First-principles data

- amorphous Ga-Zn oxide (Ga:Zn = 1:2), O atom (neighbours Ga at 1.81 Å (which has 4 O), Ga at 1.83 Å (4 O), Zn at 2.01 Å (4 O)), defect-free, quenched sample 3, 1 eV broadening, energy scale calibrated to ZnO's measured peak: LAK with a full core hole on r2SCAN geometries (remark: such values missed their lab check; a learned potential made the glass) onset of the O K-edge absorption (where the cross-section reaches 0.25 Mb) 532.60 eV, centroid of the O K-edge absorption (over 528 to 548 eV) 538.61 eV, peak energy of the O K-edge absorption (the only peak) 535.0 eV
- amorphous In-Zn oxide (In:Zn = 5:1), O atom (neighbours In at 2.07 Å (which has 5 O), In at 2.10 Å (5 O), In at 2.12 Å (6 O), Zn at 2.19 Å (4 O)), defect-free, quenched sample 4, 1 eV broadening, energy scale calibrated to ZnO's measured peak: LAK with a full core hole on r2SCAN geometries (remark: such values missed their lab check; a learned potential made the glass) onset of the O K-edge absorption (where the cross-section reaches 0.25 Mb) 531.79 eV, centroid of the O K-edge absorption (over 528 to 548 eV) 538.58 eV, peak energy of the O K-edge absorption (1st of 2 peaks) 533.7 eV, peak energy of the O K-edge absorption (2nd of 2 peaks) 539.3 eV
- amorphous InGaZnO_x (In/Ga/Zn molar ratio 1/4/1), O atom (neighbours Ga at 1.85 Å (which has 4 O), Ga at 1.94 Å (4 O), In at 2.14 Å (5 O)), defect-free, quenched sample 6, 1 eV broadening, energy scale calibrated to ZnO's measured peak: r2SCAN with half a core hole (remark: such values missed their lab check; a learned potential made the glass) onset of the O K-edge absorption (where the cross-section reaches 0.25 Mb) 532.35 eV, centroid of the O K-edge absorption (over 528 to 548 eV) 538.89 eV, peak energy of the O K-edge absorption (1st of 4 peaks) 534.9 eV, peak energy of the O K-edge absorption (2nd of 4 peaks) 537.2 eV, peak energy of the O K-edge absorption (3rd of 4 peaks) 541.8 eV, peak energy of the O K-edge absorption (4th of 4 peaks) 547.0 eV
- amorphous Ga-Zn oxide (Ga:Zn = 5:1), O atom (neighbours Ga at 1.84 Å (which has 4 O), Ga at 1.85 Å (4 O), Zn at 2.10 Å (4 O)), defect-free, quenched sample 2, 1 eV broadening, energy scale calibrated to ZnO's measured peak: LAK with a full core hole on r2SCAN geometries (remark: such values missed their lab check; a learned potential made the glass) onset of the O K-edge absorption (where the cross-section reaches 0.25 Mb) 532.59 eV, centroid of the O K-edge absorption (over 528 to 548 eV) 538.59 eV, peak energy of the O K-edge absorption (1st of 3 peaks) 534.3 eV, peak energy of the O K-edge absorption (2nd of 3 peaks) 536.8 eV, peak energy of the O K-edge absorption (3rd of 3 peaks) 543.5 eV
- amorphous InGaO_x (In/Ga = 2/1), O atom (neighbours Ga at 1.87 Å (which has 5 O), In at 2.17 Å (6 O), In at 2.28 Å (6 O), In at 2.41 Å (6 O)), defect-free, quenched sample 8, 1 eV broadening, energy scale calibrated to ZnO's measured peak: r2SCAN with a full core hole (remark: such values missed their lab check; a learned potential made the glass) onset of the O K-edge absorption (where the cross-section reaches 0.25 Mb) 532.26 eV, centroid of the O K-edge absorption (over 528 to 548 eV) 538.29 eV, peak energy of the O K-edge absorption (1st of 2 peaks) 534.3 eV, peak energy of the O K-edge absorption (2nd of 2 peaks) 539.7 eV
- am-Ga₂O₃, O atom (neighbours Ga at 1.86 Å (which has 4 O), Ga at 1.90 Å (5 O), Ga at 2.02 Å (6 O)), defect-free, quenched sample 8, 1 eV broadening, energy scale calibrated to ZnO's measured peak: r2SCAN with half a core hole (remark: such values missed their lab check; a learned potential made the glass) onset of the O K-edge absorption (where the cross-section reaches 0.25 Mb) 532.97 eV, centroid of the O K-edge absorption (over 528 to 548 eV) 539.13 eV, peak energy of the O K-edge absorption (1st of 3 peaks) 536.3 eV, peak energy of the O K-edge absorption (2nd of 3 peaks) 538.3 eV, peak energy of the O K-edge absorption (3rd of 3 peaks) 545.0 eV
- amorphous In-Ga-Zn oxide (In:Ga:Zn = 1:1:2), O atom (neighbours Ga at 1.90 Å (which has 4 O), Zn at 2.20 Å (4 O), In at 2.24 Å (6 O), In at 2.25 Å (5 O)), defect-free, quenched sample 7, 1 eV broadening, energy scale calibrated to ZnO's measured peak: r2SCAN with half a core hole (remark: such values missed their lab check; a learned potential made the glass) onset of the O K-edge absorption (where the cross-section reaches 0.25 Mb) 531.92 eV, centroid of the O K-edge absorption (over 528 to 548 eV) 538.40 eV, peak energy of the O K-edge absorption (1st of 2 peaks) 533.6 eV, peak energy of the O K-edge absorption (2nd of 2 peaks) 541.9 eV
- amorphous In-Ga oxide (In:Ga = 1:2), O atom (neighbours In at 2.08 Å (which has 5 O), In at 2.09 Å (5 O), In at 2.15 Å (5 O)), defect-free, quenched sample 3, 1 eV broadening, energy scale calibrated to ZnO's measured peak: r2SCAN with a full core hole (remark: such values missed their lab check; a learned potential made the glass) onset of the O K-edge absorption (where the cross-section reaches 0.25 Mb) 531.20 eV, centroid of the O K-edge absorption (over 528 to 548 eV) 538.30 eV, peak energy of the O K-edge absorption (1st of 4 peaks) 532.5 eV, peak energy of the O K-edge absorption (2nd of 4 peaks) 535.7 eV, peak energy of the O K-edge absorption (3rd of 4 peaks) 538.4 eV, peak energy of the O K-edge absorption (4th of 4 peaks) 544.2 eV
- amorphous InGaZnO_x (In/Ga/Zn molar ratio 3/1/2), O atom (neighbours Ga at 1.83 Å (which has 4 O), Zn at 1.97 Å (4 O), In at 2.05 Å (5 O), Zn at 2.42 Å (6 O)), defect-free, quenched sample 6, 1 eV broadening, energy scale calibrated to ZnO's measured peak: LAK with a full core hole on r2SCAN geometries (remark: such values missed their lab check; a learned potential made the glass) onset of the O K-edge absorption (where the cross-section reaches 0.25 Mb) 532.13 eV, centroid of the O K-edge absorption (over 528 to 548 eV) 538.67 eV, peak energy of the O K-edge absorption (1st of 2 peaks) 535.2 eV, peak energy of the O K-edge absorption (2nd of 2 peaks) 541.1 eV
- amorphous InGaO_x (In/Ga = 3/1), O atom (neighbours Ga at 2.04 Å (which has 5 O), In at 2.15 Å (6 O), In at 2.18 Å (6 O), In at 2.22 Å (6 O)), defect-free, quenched sample 5, 1 eV broadening, energy scale calibrated to ZnO's measured peak: LAK with a full core hole on r2SCAN geometries (remark: such values missed their lab check; a learned potential made the glass) onset of the O K-edge absorption (where the cross-section reaches 0.25 Mb) 531.76 eV, centroid of the O K-edge absorption (over 528 to 548 eV) 538.50 eV, peak energy of the O K-edge absorption (1st of 3 peaks) 533.6 eV, peak energy of the O K-edge absorption (2nd of 3 peaks) 537.5 eV, peak energy of the O K-edge absorption (3rd of 3 peaks) 539.9 eV
- a-InGaZnO₄ (low density, 4.75 g/cc), O atom (of a hydroxyl; neighbours Ga at 1.94 Å (which has 4 O), Zn at 2.19 Å (4 O), Zn at 2.21 Å (4 O); H at 0.989 Å; 0.99 Å from the defect) at interstitial H (charge +1; as a hydroxyl; nearest metals Ga at 2.4 Å, Ga at 2.6 Å, Zn at 2.7 Å, Zn at 2.9 Å and In at 3.2 Å), 1 eV broadening, energy scale calibrated to ZnO's measured peak: r2SCAN with half a core hole (remark: such values missed their lab check; a learned potential made the glass) onset of the O K-edge absorption (where the cross-section reaches 0.25 Mb) 533.93 eV, centroid of the O K-edge absorption (over 528 to 548 eV) 539.99 eV, peak energy of the O K-edge absorption (1st of 3 peaks) 535.6 eV, peak energy of the O K-edge absorption (2nd of 3 peaks) 537.9 eV, peak energy of the O K-edge absorption (3rd of 3 peaks) 540.0 eV
- amorphous InGaZnO_x (In/Ga/Zn molar ratio 3/2/1), O atom (neighbours Ga at 1.81 Å (which has 4 O), In at 2.14 Å (6 O), In at 2.21 Å (5 O); 3.12 Å from the defect) at an O vacancy (charge 0; the missing O was bonded to 1 In, 1 Ga and 2 Zn; nearest metals Ga at 1.7 Å, Zn at 2.0 Å, In at 2.4 Å, Zn at 2.5 Å and Ga at 3.2 Å), 1 eV broadening, energy scale calibrated to ZnO's measured peak: r2SCAN with half a core hole (remark: such values missed their lab check; a learned potential made the glass) onset of the O K-edge absorption (where the cross-section reaches 0.25 Mb) 531.76 eV, centroid of the O K-edge absorption (over 528 to 548 eV) 538.47 eV, peak energy of the O K-edge absorption (1st of 3 peaks) 534.5 eV, peak energy of the O K-edge absorption (2nd of 3 peaks) 537.6 eV, peak energy of the O K-edge absorption (3rd of 3 peaks) 543.0 eV
- amorphous InZnO_x (In/Zn = 1/5), O atom (neighbours Zn at 1.96 Å (which has 4 O), Zn at 1.98 Å (4 O), Zn at 2.06 Å (5 O), In at 2.23 Å (6 O)), defect-free, quenched sample 3, 1 eV broadening, energy scale calibrated to ZnO's measured peak: r2SCAN with half a core hole (remark: such values missed their lab check; a learned potential made the glass) onset of the O K-edge absorption (where the cross-section reaches 0.25 Mb) 531.65 eV, centroid of the O K-edge absorption (over 528 to 548 eV) 538.52 eV, peak energy of the O K-edge absorption (1st of 2 peaks) 534.1 eV, peak energy of the O K-edge absorption (2nd of 2 peaks) 536.6 eV
- amorphous InGaZnO_x (In/Ga/Zn molar ratio 1/3/6), O atom (neighbours Ga at 1.83 Å (which has 4 O), Ga at 1.83 Å (4 O), Zn at 1.95 Å (4 O)), defect-free, quenched sample 5, 1 eV broadening, energy scale calibrated to ZnO's measured peak: r2SCAN with a full core hole (remark: such values missed their lab check; a learned potential made the glass) onset of the O K-edge absorption (where the cross-section reaches 0.25 Mb) 532.70 eV, centroid of the O K-edge absorption (over 528 to 548 eV) 538.92 eV, peak energy of the O K-edge absorption (1st of 2 peaks) 537.1 eV, peak energy of the O K-edge absorption (2nd of 2 peaks) 545.0 eV
- amorphous InZnO_x (In/Zn = 1/2), O atom (neighbours Zn at 1.99 Å (which has 3 O), Zn at 2.01 Å (4 O), In at 2.14 Å (5 O), In at 2.19 Å (6 O); 3.48 Å from the defect) at an O vacancy (charge +2; the missing O was bonded to 2 In and 1 Zn; nearest metals In at 2.1 Å, Zn at 2.2 Å, In at 2.3 Å, Zn at 2.6 Å and Zn at 3.2 Å), 1 eV broadening, energy scale calibrated to ZnO's measured peak: LAK with a full core hole on r2SCAN geometries (remark: such values missed their lab check; a learned potential made the glass) onset of the O K-edge absorption (where the cross-section reaches 0.25 Mb) 531.31 eV, centroid of the O K-edge absorption (over 528 to 548 eV) 538.44 eV, peak energy of the O K-edge absorption (1st of 5 peaks) 532.6 eV, peak energy of the O K-edge absorption (2nd of 5 peaks) 533.9 eV, peak energy of the O K-edge absorption (3rd of 5 peaks) 536.9 eV, peak energy of the O K-edge absorption (4th of 5 peaks) 540.4 eV
- amorphous In-Ga oxide (In:Ga = 1:5), O atom (neighbours Ga at 1.77 Å (which has 4 O), Ga at 1.82 Å (3 O); 2.96 Å from the defect) at an O vacancy (charge 0; the missing O was bonded to 3 Ga; nearest metals Ga at 1.5 Å, Ga at 1.5 Å, Ga at 3.4 Å, Ga at 3.7 Å and Ga at 3.7 Å), 1 eV broadening, energy scale calibrated to ZnO's measured peak: r2SCAN with half a core hole (remark: such values missed their lab check; a learned potential made the glass; includes a lasting rearrangement of the glass) onset of the O K-edge absorption (where the cross-section reaches 0.25 Mb) 531.31 eV, centroid of the O K-edge absorption (over 528 to 548 eV) 539.18 eV, peak energy of the O K-edge absorption (1st of 5 peaks) 532.8 eV, peak energy of the O K-edge absorption (2nd of 5 peaks) 534.8 eV, peak energy of the O K-edge absorption (3rd of 5 peaks) 538.1 eV, peak energy of the O K-edge absorption (4th of 5 peaks) 541.1 eV
- amorphous InGaZnO_x (In/Ga/Zn molar ratio 2/1/3), O atom (neighbours Ga at 1.78 Å (which has 4 O), Zn at 1.88 Å (4 O), Zn at 1.97 Å (4 O)), defect-free, quenched sample 7, 1 eV broadening, energy scale calibrated to ZnO's measured peak: r2SCAN with a full core hole (remark: such values missed their lab check; a learned potential made the glass) onset of the O K-edge absorption (where the cross-section reaches 0.25 Mb) 532.12 eV, centroid of the O K-edge absorption (over 528 to 548 eV) 538.85 eV, peak energy of the O K-edge absorption (1st of 2 peaks) 534.7 eV, peak energy of the O K-edge absorption (2nd of 2 peaks) 538.3 eV
- amorphous InGaO_x (In/Ga = 1/1), O atom (neighbours Ga at 1.90 Å (which has 4 O), In at 2.11 Å (5 O), In at 2.22 Å (6 O), Ga at 2.34 Å (6 O)), defect-free, quenched sample 6, 1 eV broadening, energy scale calibrated to ZnO's measured peak: LAK with a full core hole on r2SCAN geometries (remark: such values missed their lab check; a learned potential made the glass) onset of the O K-edge absorption (where the cross-section reaches 0.25 Mb) 531.82 eV, centroid of the O K-edge absorption (over 528 to 548 eV) 538.42 eV, peak energy of the O K-edge absorption (1st of 4 peaks) 533.6 eV, peak energy of the O K-edge absorption (2nd of 4 peaks) 537.0 eV, peak energy of the O K-edge absorption (3rd of 4 peaks) 540.4 eV, peak energy of the O K-edge absorption (4th of 4 peaks) 543.2 eV
- amorphous InGaZnO_x (In/Ga/Zn molar ratio 2/3/1), O atom (neighbours Ga at 1.84 Å (which has 4 O), Ga at 1.89 Å (5 O), Zn at 1.94 Å (4 O)), defect-free, quenched sample 3, 1 eV broadening, energy scale calibrated to ZnO's measured peak: r2SCAN with half a core hole (remark: such values missed their lab check; a learned potential made the glass) onset of the O K-edge absorption (where the cross-section reaches 0.25 Mb) 533.01 eV, centroid of the O K-edge absorption (over 528 to 548 eV) 539.25 eV, peak energy of the O K-edge absorption (1st of 3 peaks) 535.7 eV, peak energy of the O K-edge absorption (2nd of 3 peaks) 540.4 eV, peak energy of the O K-edge absorption (3rd of 3 peaks) 546.2 eV
- amorphous GaZnO_x (Ga/Zn = 1/5), O atom (of those within 4 Å) whose 1s level changes most at an O vacancy (charge +2): r2SCAN with half a core hole (remark: such values missed their lab check; a learned potential made the glass; some sites include a lasting rearrangement of the glass) onset of the O K-edge absorption (where the cross-section reaches 0.25 Mb, with 1 eV broadening, calibrated to ZnO's measured peak, mean over the 3 sites where it's bonded to 3 Zn) 531.31 eV, onset of the O K-edge absorption (where the cross-section reaches 0.25 Mb, with 1 eV broadening, calibrated to ZnO's measured peak, mean over the 7 sites where it's bonded to 4 Zn) 531.77 eV, centroid of the O K-edge absorption (over 528 to 548 eV, with 1 eV broadening, calibrated to ZnO's measured peak, mean over 29 sites) 538.90 eV, centroid of the O K-edge absorption (over 528 to 548 eV, with 1 eV broadening, calibrated to ZnO's measured peak, lowest of 29 sites) 538.53 eV, centroid of the O K-edge absorption (over 528 to 548 eV, with 1 eV broadening, calibrated to ZnO's measured peak, highest of 29 sites) 539.34 eV, scatter (1σ) of the centroid of the O K-edge absorption (over 29 sites) 0.20 eV
- amorphous InGaZnO_x (In/Ga/Zn molar ratio 1/1/4), O atom (neighbours Ga at 1.82 Å (which has 4 O), Zn at 1.90 Å (3 O), Zn at 1.95 Å (4 O); 3.13 Å from the defect) at an O vacancy (charge 0; the missing O was bonded to 3 Zn; nearest metals Zn at 1.6 Å, Zn at 1.7 Å, Zn at 2.1 Å, Zn at 3.0 Å and Zn at 3.0 Å), 1 eV broadening, energy scale calibrated to ZnO's measured peak: LAK with a full core hole on r2SCAN geometries (remark: such values missed their lab check; a learned potential made the glass) onset of the O K-edge absorption (where the cross-section reaches 0.25 Mb) 531.66 eV, centroid of the O K-edge absorption (over 528 to 548 eV) 538.63 eV, peak energy of the O K-edge absorption (1st of 3 peaks) 536.6 eV, peak energy of the O K-edge absorption (2nd of 3 peaks) 539.9 eV, peak energy of the O K-edge absorption (3rd of 3 peaks) 542.4 eV
- amorphous In-Zn oxide (In:Zn = 2:1), O atom (neighbours In at 2.07 Å (which has 5 O), In at 2.13 Å (6 O), In at 2.17 Å (5 O), In at 2.25 Å (5 O)), defect-free, quenched sample 6, 1 eV broadening, energy scale calibrated to ZnO's measured peak: LAK with a full core hole on r2SCAN geometries (remark: such values missed their lab check; a learned potential made the glass) onset of the O K-edge absorption (where the cross-section reaches 0.25 Mb) 531.61 eV, centroid of the O K-edge absorption (over 528 to 548 eV) 538.62 eV, peak energy of the O K-edge absorption (1st of 3 peaks) 533.1 eV, peak energy of the O K-edge absorption (2nd of 3 peaks) 537.3 eV, peak energy of the O K-edge absorption (3rd of 3 peaks) 544.2 eV
- amorphous InGaZnO_x (In/Ga/Zn molar ratio 4/2/3), mean spectrum of 8 random O atoms, defect-free, quenched sample 6, 1 eV broadening, energy scale calibrated to ZnO's measured peak: LAK with a full core hole on r2SCAN geometries (remark: such values missed their lab check; a learned potential made the glass) onset of the O K-edge absorption (where the cross-section reaches 0.25 Mb) 531.75 eV, centroid of the O K-edge absorption (over 528 to 548 eV) 538.55 eV, peak energy of the O K-edge absorption (the only peak) 534.1 eV
- amorphous GaZnO_x (Ga/Zn = 1/1), O atom (neighbours Ga at 1.91 Å (which has 5 O), Zn at 1.96 Å (4 O), Zn at 1.97 Å (4 O), Zn at 2.29 Å (4 O)), defect-free, quenched sample 3, 1 eV broadening, energy scale calibrated to ZnO's measured peak: r2SCAN with a full core hole (remark: such values missed their lab check; a learned potential made the glass) onset of the O K-edge absorption (where the cross-section reaches 0.25 Mb) 532.33 eV, centroid of the O K-edge absorption (over 528 to 548 eV) 538.52 eV, peak energy of the O K-edge absorption (1st of 2 peaks) 534.6 eV, peak energy of the O K-edge absorption (2nd of 2 peaks) 547.2 eV